Calculated properties

HSE06 hybrid DFT predicts that Ga on Si's site next to interstitial F in 4H-SiC (P63mc) (in its lowest form at each charge) (remark: the pair may not be bound; its two charges lie on unlike sites or axes; not checked against measurements) has a thermodynamic transition level ε(0/-2) relative to the valence band maximum at a hydrostatic volumetric strain of -1.5% of 1.357 eV, a thermodynamic transition level ε(0/-2) relative to the valence band maximum at a hydrostatic volumetric strain of +1.5% of 1.372 eV, a Fermi level above EV at which the stable charge state changes between 0 and -2, with -2% biaxial strain in the (001) plane of 1.445 eV, a Fermi level above EV at which the stable charge state changes between 0 and -2, with +2% biaxial strain in the (001) plane of 1.114 eV, a (0/-2) charge transition level above the VBM at -1% strain under uniaxial stress along [100], most favorable defect orientation of 1.331 eV and a (0/-2) charge transition level above the VBM at +1% strain under uniaxial stress along [100], most favorable defect orientation of 1.301 eV. r²SCAN+rVV10 gives the band of the bend of OH bonded to two Hf (the higher in wavenumber of 2 such; 2 modes per cell) at the reacting site before the step O-H* + Si(nPr)Cl3 → O-Si(nPr)Cl2* + HCl on hydroxylated monoclinic HfO2(-111), with 2.3 terminal OH and 2.3 bridging OH per nm² (1.3 nm² cell) (remark: not checked against measurements) an integrated IR absorption intensity per cell, polarised along the surface normal of 2.0 km/mol. r²SCAN on r²SCAN+rVV10 geometries predicts that intact adsorbed InMe3 on AlN(10-10), with one NH2 on each top Al and one H on each top N (coverage 1.08 per nm²) has a change in vacuum level on adsorption (after minus before) of 0.87 eV. RPBE//rev-vdW-DF2 gives SiH3CH3 adsorbed on Ni/Si-terminated NiSi(111) precovered with 1.9 Me-amd per nm² (1.54 nm² cell, Me-amd: N,N'-dimethylacetamidinate) (remark: the same calculation in rev-vdW-DF2 missed its lab check on clean surfaces) an adsorption energy (negative values indicate binding) of 0.21 eV. collision-limit rate theory on CCSD(T)//ωB97X-D3(BJ) predicts that the gas-phase ligand exchange HfF4 + Ga(CH3)3 → Hf(CH3)F3 + Ga(CH3)2F (remark: not checked against measurements; no saddle was found, and the real rate may be far lower) has a log10 of an upper limit on the rate constant (cm³ molecule⁻¹ s⁻¹) at 100 °C in the high-pressure limit of -20.5, a log10 of an upper limit on the rate constant (cm³ molecule⁻¹ s⁻¹) at 200 °C in the high-pressure limit of -17.9, a log10 of an upper limit on the rate constant (cm³ molecule⁻¹ s⁻¹) at 300 °C in the high-pressure limit of -16.2 and a log10 of an upper limit on the rate constant (cm³ molecule⁻¹ s⁻¹) at 400 °C in the high-pressure limit of -14.9. DD-r²SCAN predicts that interstitial C in α-Al2O3 (R-3c) (in its lowest form at each charge) (remark: a doubtful state; the supercell may bias an open shell's anisotropy; not checked against measurements) has a rate of change of the formation energy with equibiaxial tensile strain in (001), charge -1, Fermi level at the top of the valence band of -482 meV/%, a strain sensitivity of the defect formation energy under [100] uniaxial tensile stress, signed minimum over orientations (q = -1, Fermi level at VBM) of -212 meV/% and an upper limit over orientations of the formation energy vs. tensile strain slope, uniaxial stress along [100], charge -1, Fermi energy at the valence band edge of -98 meV/%. rev-vdW-DF2 predicts that the band of the Si-O stretch of O bonded to Al and Si (mixed with the Al-O stretch of O bonded to Al and Si; one mode per cell) at the reacting site before the step Al-O-H* + HfCl4 → Al-O-HfCl3* + HCl (earlier: AlMe3 monomer binds at O-H and loses Me as CH4, then H2O replaces the grafted group's Me with OH, releasing CH4 (twice)) on α-cristobalite SiO₂(101) surface with 4.9 single silanol groups per nm² (1.6 nm² surface cell) has an average length of the bonds undergoing the stretching vibration of 1.600 angstrom. DD-r²SCAN gives Al on Si's site next to interstitial H in beta-Si3N4 (P63/m) (net spin 0 μB at charge 0 and 1 μB at charge -1, in a metastable form at charge -1) (remark: one charge is never the lowest (negative U)) a mass-weighted lattice relaxation ΔQ between the 0 and -1 charge states of 2.05 amu^½ Å and a max. atomic displacement, 0/-1 of 0.19 angstrom. r2SCAN meta-GGA predicts that a Si dangling bond (backed by two Si and one Ge) with added NH2 near the interface of HfO2/SiO2 on Si0.75Ge0.25(001) strained to Si (Si₀.₇₅Ge₀.₂₅ side, 0.5 Å from interface 1, i.e. the upper (001) face of Si₀.₇₅Ge₀.₂₅ meeting SiO₂) (remark: one site in one model; its depth differs with its charge; this method missed its lab check) has an equilibrium N-H bond length, charge state 0 of 1.009 angstrom, a harmonic N-H stretch wavenumber, charge state 0 of 3581 cm⁻¹, an anharmonic nitrogen-hydrogen stretching wavenumber, charge 0 of 3438 cm⁻¹, a harmonic ν(N-D) at q = 0 of 2617 cm⁻¹ and an anharmonically corrected N-D stretch wavenumber for charge state 0 of 2540 cm⁻¹. PBEsol ΔSCF on r²SCAN+rVV10 geometries gives a C atom (bonded to H, C and 2 Co, and to Ir of the surface) of intact adsorbed dicobalt hexacarbonyl tert-butylacetylene on Ir(111), with a quarter layer of O in fcc hollows (2×2) (coverage 0.98 per nm²) (remark: not checked against measurements; at best metastable, as a reacted form is lower) a core-level C 1s binding-energy shift (relative to C bonded to H, C and 2 Co in gaseous CCTBA, after adding the adsorbate-free surface's work function) of -0.16 eV. r²SCAN+rVV10 predicts that a C atom (in C2H6In; bonded to 3 H and In; one of 2 alike) of the adsorbed product of the step O-H* + InMe3 → O-InMe2* + CH4 on GaAs(110), with one OH on each top Ga and one H on each top As (coverage 0.74 per nm²) (remark: the surface is metastable, as it has a lower form; the product may have lower forms) has an internuclear distance of the carbon-hydrogen bond of 1.09 angstrom, an internuclear distance of the carbon-indium bond of 2.16 angstrom and a height above the topmost non-hydrogen atom of the adsorbate-free surface of 2.2 angstrom. HSE06 ΔSCF on r²SCAN+rVV10 geometries predicts that a Hf atom (bonded to 3 N and 5 C) of intact adsorbed HfCp(NMe2)3 on bare InP(110) surface (adsorption density 0.68 nm⁻²) (remark: its lab check passed, but had no case like this; its calibration, in a metal, may not carry over; less sure for a transition metal in a compound) has an EB(Hf 4f7/2) (adsorbate-free surface E_vac = 0, calibrated to one experimental line) of 21.03 eV. r²SCAN+rVV10 on rescaled rev-vdW-DF2 geometries predicts that the B adatom on the mixed Al/Ru-terminated RuAl(110) surface (boron in the energetically favored site, area density 1.3 nm⁻²) (remark: the same calculation in rev-vdW-DF2 missed its lab check on pure metals; the slab may have a lower magnetic state) has an E_ads(B) vs. BH₃(g) − 3/2 H₂(g) (exothermic if < 0) of -1.35 eV. ωB97M-V/SMD//B3LYP-D4 predicts that Si-O bond cleavage in Si(OH)₃-OH by H₂PO₄⁻ in aqueous solution (associative attack at 1 molar etchant, with 3 more water molecules included explicitly) (remark: this method missed its lab check; the change with temperature is unreliable) has a log10 of the pseudo-first-order Eyring rate constant per bond in s⁻¹ at 160 °C and 1 mol/L etchant of 2.5. r2SCAN meta-GGA gives an O atom (bonded to 1 In, 1 Ga and 2 Zn; 2.88 Å from the defect) at an O vacancy holding one H (charge -1; as H on metal; the missing O was bonded to 1 In, 2 Ga and 1 Zn; nearest metals Zn at 1.9 Å, Ga at 1.9 Å, In at 2.5 Å, Ga at 2.9 Å and Ga at 3.1 Å) in InGaZnO₄ with an amorphous structure (remark: such values missed their lab check; a learned potential made the glass; it may ionize in a larger cell; metals trap two of the electrons, and in HSE06 such forms are almost never as stable as charge +1; includes a lasting rearrangement of the glass) a ¹⁷O quadrupole coupling constant (C_Q) of 2.38 MHz and an EFG tensor asymmetry of 0.39. r2SCAN meta-GGA predicts that polar orthorhombic (Pca21) HfO₂ with Ba on 6.25% of the cation sites and W on 6.25% of the cation sites (mechanically free, single SQS configuration Hf₂₈Ba₂W₂O₆₄, uniform polarization flip, spacer layers turn polar and polar layers turn into spacers) (remark: not checked against measurements; another path to the same state is lower) has a barrier height for polarization switching of 21.4 meV per formula unit.